Simulation summary

| formula | symmetry | system | functional | remark | result |
|---|---|---|---|---|---|
| Pt₃TiSi₆ | #156 | - | r²SCAN | - | heat of formation -0.49 eV per atom |
| RuTi₆Si₁₁ | #1 | pair in the far arrangement | MS-PBEl | doubtful: it includes the strain energy of another functional's geometry | pair interaction energy (negative = attractive) -0.250 eV |
| Al₃W₂Ge | #38 | - | r²SCAN | - | volume 15.1 Å^3/atom |
| H₄Al₂Si₂O₉ | #1 | 2D form, 2-layer slab | rev-vdW-DF2 | doubtful | ionization potential (IP) 8.43 eV |
| IrBaCsH₆ | #216 | substitutional Sn impurity at the Ir site, sublattice concentration 1/8 | r²SCAN | - | cell parameter a 8.409 Å; doped-site bond distance d_avg, averaged over the 6 nearest neighbours 1.869 Å; volumetric strain based on volume per atom 1.134 % |
| Ni₂CoW | #139 | (100) facet, 5.2-Å-thick slab | vdW-DF2 | - | E_vac − E_F 4.38 eV |
| Ga₅PAs₃Sb | #160 | substitutional Te impurity at the As site (site 1 of 3), sublattice concentration 1/12 | GGA-PBEsol | doubtful | substitution energy E_sub 0.69 eV |
| Ga₃In₂NiY₃ | #189 | (101̄0) facet, 12.3-Å-thick slab | HISS | - | computed energy gap 0.00 eV |
| delta′-NbN | #194 | substitutional Pb impurity at the Nb site, sublattice concentration 1/18 | r2SCAN+SOC | doubtful: it includes the strain energy of another functional's geometry | substitution energy E_sub 6.75 eV |
| Ga₂Mn₂Se₅ | #164 | 2D form, 1L | rVV10 | not the ground state; doubtful | spin polarisation of the electronic states near the Fermi level -0.53 % |
| GaHf₆P₂ | #189 | (101̄0) facet, 6.2-Å-thick slab | r²SCAN | - | surface formation energy 1.94 J/m² |
| GaNbO4 | I41md | - | B1WC | - | computed maximum bandgap in the neighbourhood of the Fermi energy 3.330 eV; computed energy gap between occupied and unoccupied states 3.330 eV |